Calculated properties

Formula, Symmetry, System, Functional, Mean U by linear response in r2SCAN [eV], Mean V to the ligands by linear response in r2SCAN [eV]
O3-type potassium chromite, -, element: Cr, r2SCAN+U+V, 5.80, 0.97
NaCr2F6, P1, element: Cr, r2SCAN+U+V, 5.91, 1.37
Ni2Mn3F10, C2/m, element: Mn, r2SCAN+U+V, 4.62, 1.01
cobalt trifluoride, C2/c, element: Co, r2SCAN+U+V, 5.68, 1.25
LiMnRuBr6, P312, element: Ru, r2SCAN+U+V, 4.27, 0.21
beta-lithium iron phosphate, -, element: Fe, r2SCAN+U+V, 6.77, 0.99
vanadium(III) oxyfluoride, P4_12_12, element: V, r2SCAN+U+V, 6.09, 1.38